DFT results

Formula  Symmetry  System  Functional  Remark  Result
K₃InF₄  R3m  -  SCAN  doubtful: it includes the strain energy of another functional's geometry  E_form -2.6 eV atom⁻¹
RbTlAu₂I₄  I222  (001) surface plane, film 4.3 angstroms in thickness  r2SCAN  -  surface energy σ 0.1 J m⁻²
Cs₂Cd₂OSe₂  C2/m  (010) surface plane, film 8.7 angstroms in thickness  HSE06  -  ionization energy 4.8 eV
CdAlSbS  R3m  (112̄0) surface plane, film 10.6 angstroms in thickness  rev-vdW-DF2  -  ionization energy 5.3 eV
Ta₆VC₇  R3̄m  substitutional Nb impurity at the Ta site (site 3 of 3), doped with 16.7% niobium  LDA (VWN)  -  electronic density of states near the Fermi level (within about 0.4 eV) 0.370 states/eV per atom
ZrW₂MoSe₅S₃  Pm  -  rSCAN  -  electronic density of states near the Fermi level (within about 0.4 eV) 0.272 states/eV per atom
HfNb₂Te₆  C2/m  -  rev-vdW-DF2  -  V/N 27 Å3/atom
ordered In₀.₈₇₅Ga₀.₁₂₅As₀.₆₂₅Sb₀.₃₇₅  Pm  neutral vacant In site (site 7 of 7), 32-atom supercell, referenced to the pure elements  r2SCAN+SOC  doubtful: it includes the strain energy of another functional's geometry  formation energy E_f 2.9 eV
AuAsTe  C2/m  (100) surface plane, film 11.8 angstroms in thickness  LDA  doubtful: it includes the strain energy of another functional's geometry  surface energy σ 0.5 J m⁻²
Pt₄Ni  I4/m  neutral O interstitial defect, supercell of 30 atoms  PBEsol  -  electronic density of states near the Fermi level (within about 0.4 eV) 1.494 states/eV per atom; spin polarization P close to the Fermi level -13.67 %; total spin magnetic moment of the cell 6.068 μB; maximum spin magnetic moment on a single atom 0.577 μB
La₂CoAlO₆  R3̄  (112̄0) surface plane, film 8.0 angstroms in thickness  BLYP  -  theoretical E_g (direct) 0.306 eV
Mg7InSn2  I4/mmm  -  PBEsol  -  electronic density of states near the Fermi level (within about 0.2 eV) 0.252 states/eV per atom; arithmetic mean of the Voigt and Reuss shear moduli 16.91 GPa; Hill-averaged Young's modulus 44.75 GPa; elastic stiffness c11 77.47 GPa; elastic stiffness c12 17.49 GPa; elastic stiffness c13 33.06 GPa
ScNi₂Ga  Fm3̄m  (110) surface plane, film 4.2 angstroms in thickness  r2SCAN  -  workfunction 3.5 eV
ordered InSe₀.₅S₀.₅  P2/m  (100) surface plane, film 18.5 angstroms in thickness  PBEsol  -  surface energy σ 0.7 J m⁻²
MgZn₂O₃  I4̄m2  neutral vacant Mg site, supercell of 30 atoms  r2SCAN  -  mean outward relaxation of the nearest neighbours around the defect 0.212 Å; greatest distance moved by any host atom 0.214 Å
Ga₃BP₄  Amm2  neutral P self-interstitial, 32-atom supercell, referenced to the pure elements  PBEsol+D3  doubtful: it includes the strain energy of another functional's geometry  formation energy E_f 0.6 eV
Ga₂B₅P₆Sb  R3m  neutral antisite Sb on the Ga sublattice (3-fold site), supercell of 42 atoms  PBEsol  doubtful: the cell's symmetry or starting geometry may have kept it from a lower structure  electronic density of states near the Fermi level (within about 0.4 eV) 0.146 states/eV per atom
Rh4Zn3Sb  I4/mmm  Cd substituting for Sb, 1 in 4  r2SCAN+rVV10  -  substitutional energy 0.9 eV
CaLaAsSe  R3m  neutral vacant Se site, 28-atom supercell, referenced to the pure elements  PBEsol  -  formation energy E_f 4.3 eV
Sr₂MnPt₃Si₄  C222  substitutional Cu impurity at the Pt site (4-fold site), 1 of 9 replaced  HSE06  -  electronic density of states near the Fermi level (within about 0.4 eV) 0.341 states/eV per atom; spin polarization P close to the Fermi level 5.26 %; total spin magnetic moment of the cell 11.68 μB; maximum spin magnetic moment on a single atom 4.169 μB
VPdAu  C2/c  -  r2SCAN  -  electronic density of states near the Fermi level (within about 0.4 eV) 0.731 states/eV per atom
Rh₃Co₄  R3̄m  (112̄0) surface plane, film 5.2 angstroms in thickness  LDA  -  electronic density of states near the Fermi level (within about 0.2 eV) 1.616 states/eV per atom; spin polarization P close to the Fermi level -21.31 %; maximum spin magnetic moment on a single atom 1.935 μB
Ca₃NiGa₃  P1̄  substitutional Sc impurity at the Ca site (next to 6 Ga and 2 Ni), 1 of 12 replaced  r2SCAN  -  electronic density of states near the Fermi level (within about 0.4 eV) 0.609 states/eV per atom
beta-Gd₂Mo₃O₁₂  P4̄2₁m  -  PBEsol  -  maximum spin magnetic moment on a single atom 6.859 μB